compound; system; functional; remark; result
reaction Ir(MeCp)(cod)* → Ir(cyclo[CH2CH2CHCHCH2CHCHCH])(MeCp)* + H* on Ir(100); cod: 1,5-cyclooctadiene; harmonic transition-state theory on rev-vdW-DF2; this method missed its lab check on barriers; "log10 of the forward rate constant in s⁻¹ (200 °C) 7.7; log10 of the forward rate constant in s⁻¹ (300 °C) 8.6; log10 of the forward rate constant in s⁻¹ (400 °C) 9.3; log10 of the reaction probability per collision from the gas (300 °C) 0.0"
the reaction SiH3Cl* → SiH2Cl* + H* on Si-terminated Mo3Si(110) precovered with 8.9 Si per nm²; 1.35 nm² cell; harmonic transition-state theory on RPBE//rev-vdW-DF2; the reactant is unbound in this method, so this means little; "log10 of the forward rate constant in s⁻¹ (200 °C) 7.6; log10 of the forward rate constant in s⁻¹ (300 °C) 8.2; log10 of the forward rate constant in s⁻¹ (400 °C) 8.7"
reaction MoCp2Cl2* + Si* → MoCp2Cl* + SiCl* on Mo(110) precovered with 11.4 Si per nm²; simulation cell of 1.75 nm² in the surface plane; harmonic transition-state theory on rev-vdW-DF2; "this method missed its lab check on clean surfaces' barriers; the surface itself rearranges; may be too fast, as any rise to the separated fragments isn't counted"; "log10 of the forward rate constant in s⁻¹ (200 °C, per site at unit coverages) 5.8; log10 of the forward rate constant in s⁻¹ (300 °C, per site at unit coverages) 7.2; log10 of the forward rate constant in s⁻¹ (400 °C, per site at unit coverages) 8.2"
the reaction AlCl2* + CuI* → AlCl2I* + Cu* on Al/Cu-terminated η2-CuAl(001) (axes b < c < a); -; harmonic transition-state theory on optB88-vdW//rev-vdW-DF2; "the same calculation in rev-vdW-DF2 missed its lab check on barriers; the saddle is only one stage's, and another may be higher; DFT didn't follow the whole path"; "log10 of the forward rate constant in s⁻¹ (200 °C, per site at unit coverages) 8.5; log10 of the forward rate constant in s⁻¹ (300 °C, per site at unit coverages) 9.1; log10 of the forward rate constant in s⁻¹ (400 °C, per site at unit coverages) 9.6; log10 of the backward rate constant in s⁻¹ (300 °C, per site at unit coverages) 11.4"
the reaction SiH3CH3* → SiH2CH3* + H* on Si-terminated TaSi2(10-12) precovered with 7.9 Br per nm²; 1.53 nm² cell; harmonic transition-state theory on RPBE//rev-vdW-DF2; "the surface itself rearranges; an adsorbed state may be short-lived; the layer has a lower arrangement that the search missed; the layer rearranges into a higher form than its reference, and a lower one may exist; may include a further rebuilding of the surface; only an estimate, as no saddle converged; the reactant is unbound in this method, so this means little"; "log10 of the forward rate constant in s⁻¹ (200 °C) -9.0; log10 of the forward rate constant in s⁻¹ (300 °C) -5.5; log10 of the forward rate constant in s⁻¹ (400 °C) -3.0"
dissociation of adsorbed AlI4 into AlI3* and I* on Al-terminated ZrAl3(110) (D0₂₃ structure); -; harmonic transition-state theory on r²SCAN+rVV10//rev-vdW-DF2; "the same calculation in rev-vdW-DF2 missed its lab check on barriers; no saddle, as the path falls straight to the products"; "log10 of the forward rate constant in s⁻¹ (200 °C) 10.7; log10 of the forward rate constant in s⁻¹ (300 °C) 11.1; log10 of the forward rate constant in s⁻¹ (400 °C) 11.3; log10 of the backward rate constant in s⁻¹ (300 °C, per site at unit coverages) -0.9"
Mo(NH3)P(PF3)2* → Mo(NH3)(PF3)2* + P* on the Mo/N-terminated β-Mo2N(001) surface; -; harmonic transition-state theory on RPBE//rev-vdW-DF2; only an estimate, as no saddle converged; "log10 of the forward rate constant in s⁻¹ (200 °C) 6.5; log10 of the forward rate constant in s⁻¹ (300 °C) 7.5; log10 of the forward rate constant in s⁻¹ (400 °C) 8.2; log10 of the backward rate constant in s⁻¹ (300 °C, per site at unit coverages) 11.6"
reaction Al(Me-amd)* → Al* + Me-amd* on Al-terminated NiAl(100); Me-amd: N,N'-dimethylacetamidinate; harmonic transition-state theory on optB88-vdW//rev-vdW-DF2; the same calculation in rev-vdW-DF2 missed its lab check on barriers; "log10 of the forward rate constant in s⁻¹ (200 °C) 6.8; log10 of the forward rate constant in s⁻¹ (300 °C) 8.0; log10 of the forward rate constant in s⁻¹ (400 °C) 8.8; log10 of the backward rate constant in s⁻¹ (300 °C, per site at unit coverages) 3.5"
dissociation of adsorbed cyclo[C(CH2CH3)CH2CH2CH2CH2] into cyclo[C(CH2CH3)CH2CH2CH2CH]* and H* on Rh(100); -; harmonic transition-state theory on RPBE//rev-vdW-DF2; -; "log10 of the forward rate constant in s⁻¹ (200 °C) 12.6; log10 of the forward rate constant in s⁻¹ (300 °C) 12.6; log10 of the forward rate constant in s⁻¹ (400 °C) 12.7; log10 of the backward rate constant in s⁻¹ (300 °C, per site at unit coverages) 9.0"
surface reaction Hf(HCl)(NH2)Cl_ads → Hf(NH2)Cl_ads + HCl_ads at the Hf/N-terminated (100) surface of HfN; -; harmonic transition-state theory on optB88-vdW//rev-vdW-DF2; "the same calculation in rev-vdW-DF2 missed its lab check on barriers; freeing the products takes more than this barrier; a reactant or product has no intact minimum; further bonds break past the saddle"; "log10 of the forward rate constant in s⁻¹ (200 °C) 10.9; log10 of the forward rate constant in s⁻¹ (300 °C) 11.2; log10 of the forward rate constant in s⁻¹ (400 °C) 11.4"
surface reaction Pt(CH3)2(CO)2* + H* ⟶ Pt(CH3)(CO)2* + CH4* on the Pt(111) slab; -; harmonic transition-state theory on optB88-vdW//rev-vdW-DF2; the same calculation in rev-vdW-DF2 missed its lab check on barriers; "log10 of the forward rate constant in s⁻¹ (200 °C, per site at unit coverages) 4.4; log10 of the forward rate constant in s⁻¹ (300 °C, per site at unit coverages) 6.0; log10 of the forward rate constant in s⁻¹ (400 °C, per site at unit coverages) 7.2"
Al(dmap)(CH3)2(ads) → Al(CH3)2(ads) + dmap(ads) on Al-terminated Ni2Al3(10-11); dmap: 1-dimethylamino-2-propoxide; harmonic transition-state theory on rev-vdW-DF2; "this method missed its lab check on barriers; the barrier may be too low, as DFT didn't follow the whole path; DFT didn't follow the whole path"; "log10 of the forward rate constant in s⁻¹ (200 °C) 7.7; log10 of the forward rate constant in s⁻¹ (300 °C) 8.6; log10 of the forward rate constant in s⁻¹ (400 °C) 9.2; log10 of the backward rate constant in s⁻¹ (300 °C, per site at unit coverages) 5.5; log10 of the reaction probability per collision from the gas (300 °C) 0.0"
the reaction Ru(Me-amd)2(CO)2* → Ru(Me-amd)(CO)2* + Me-amd* on Ru(0001) precovered with 4.4 C2H5 per nm²; 1.59 nm² cell, Me-amd: N,N'-dimethylacetamidinate; harmonic transition-state theory on rev-vdW-DF2; "this method missed its lab check on clean surfaces' barriers; the layer rearranges into a higher form than its reference, and a lower one may exist; the search may have missed a lower arrangement of the layer; DFT didn't follow the whole path; may be too fast, as any rise to the separated fragments isn't counted"; "log10 of the forward rate constant in s⁻¹ (200 °C) 9.5; log10 of the forward rate constant in s⁻¹ (300 °C) 10.2; log10 of the forward rate constant in s⁻¹ (400 °C) 10.7; log10 of the reaction probability per collision from the gas (300 °C, if the layer doesn't block it) 0.0"
the reaction NiCl2* → NiCl* + Cl* on Ni/Si-terminated NiSi(111) precovered with 2.6 H per nm²; 1.16 nm² cell; harmonic transition-state theory on r²SCAN+rVV10//rev-vdW-DF2; "the same calculation in rev-vdW-DF2 missed its lab check on clean surfaces' barriers; the layer rearranges into a higher form than its reference, and a lower one may exist; it may split as it lands"; "log10 of the forward rate constant in s⁻¹ (200 °C) 5.9; log10 of the forward rate constant in s⁻¹ (300 °C) 7.1; log10 of the forward rate constant in s⁻¹ (400 °C) 7.9"
reaction SiHCl3* → SiHCl2* + Cl* on Ni-terminated δ-Ni2Si(100) (axes b < a < c) precovered with 5.7 Cl per nm²; simulation cell of 1.05 nm² in the surface plane; harmonic transition-state theory on r²SCAN+rVV10//rev-vdW-DF2; "the same calculation in rev-vdW-DF2 missed its lab check on clean surfaces' barriers; the barrier may be too high, as the path starts above the reactants' lowest state"; "log10 of the forward rate constant in s⁻¹ (200 °C) 2.6; log10 of the forward rate constant in s⁻¹ (300 °C) 4.2; log10 of the forward rate constant in s⁻¹ (400 °C) 5.4; log10 of the reaction probability per collision from the gas (300 °C, if the layer doesn't block it) -2.3"
reaction Mo(C6H6)2* → Mo(C6H6)* + C6H6* on Si-terminated tetragonal MoSi2(112) precovered with 1.2 C6H6 per nm²; simulation cell of 1.65 nm² in the surface plane; harmonic transition-state theory on rev-vdW-DF2; "this method missed its lab check on clean surfaces' barriers; an adsorbed state may be short-lived; the path may rise further; only an estimate, as no saddle converged; may be too fast, as any rise to the separated fragments isn't counted"; "log10 of the forward rate constant in s⁻¹ (200 °C) 11.6; log10 of the forward rate constant in s⁻¹ (300 °C) 11.7; log10 of the forward rate constant in s⁻¹ (400 °C) 11.7"